First-principles data

cadmium lead oxide CdPb3O4 (P4mm, tetragonal), cell parameters taken from CdSn3O4; PBE+D3(BJ); hole effective mass mh* harmonically averaged over directions 0.896 m_e
monoclinic Li2ZrO3, (001)-plane biaxial strain: +3%; DFT (PBE) (remark: doubtful); hole effective mass mh* harmonically averaged over directions 1.542 m_e
Al2SiGeO7 (Cm, monoclinic); DFT (r2SCAN) (remark: doubtful); hole effective mass mh* harmonically averaged over directions 1.894 m_e
InGa3O6 (R3); DFT-LDA (remark: doubtful); hole effective mass mh* harmonically averaged over directions 1.492 m_e
Ge3Si11 (R3m, rhombohedral), uniaxial strain ∥ [0001]: +1%; GFN1-xTB (tight binding); hole effective mass mh* harmonically averaged over directions 0.236 m_e; ΔE vs. the undeformed cell 0.925 meV/atom; σ (uniaxial, tension positive) 1.320 GPa
WMoS2Se2 (P3m1, trigonal), +1% equibiaxial strain in (0001), other strain components zero; PBE+D3(BJ); hole effective mass mh* harmonically averaged over directions 0.728 m_e
tin silicide SnSi11 (C2, monoclinic); DFT-LDA; hole effective mass mh* harmonically averaged over directions 0.214 m_e
Zn4GeSiO8 (I-4, tetragonal); DFT (r2SCAN) (remark: doubtful); hole effective mass mh* harmonically averaged over directions 2.969 m_e
barium strontium titanium oxide BaSrTi2O6 (Fm-3m, cubic), uniaxial strain ∥ [110]: -0.5%; DFT (r2SCAN) (remark: doubtful); hole effective mass mh* harmonically averaged over directions 1.167 m_e
AgAlSSe (Cc); DFT (PBEsol); hole effective mass mh* harmonically averaged over directions 0.440 m_e
niobium oxide Nb2O5 (Pbam, orthorhombic), uniaxial strain ∥ [010]: +0.5%; WC (remark: doubtful); hole effective mass mh* harmonically averaged over directions 3.836 m_e
CsCuO2 (Cmcm), +1.5% biaxial strain in the (001) plane, other dimensions held; DFT (PBEsol) (remark: doubtful); hole effective mass mh* harmonically averaged over directions 2.262 m_e
zirconium selenide ZrSe2 (P42/nmc, tetragonal); DFT (PBE); hole effective mass mh* harmonically averaged over directions 0.273 m_e
indium aluminum nitride InAlN2 (P3m1, trigonal); RPBE+D3; hole effective mass mh* harmonically averaged over directions 0.441 m_e
wurtzite GaP (P63mc, hexagonal), (0001)-plane biaxial strain: -1.5%; DFT (PBEsol); hole effective mass mh* harmonically averaged over directions 0.267 m_e; ΔE vs. the undeformed cell 5.858 meV/atom; direction-averaged in-plane stress σip (positive for tension) -3.189 GPa; vs experimental value: unstrained GaP (phase not stated): hole mass 0.6 m_e (4 K)
RbLiTaNbO6 (R3m, rhombohedral); DFT-LDA; hole effective mass mh* harmonically averaged over directions 1.564 m_e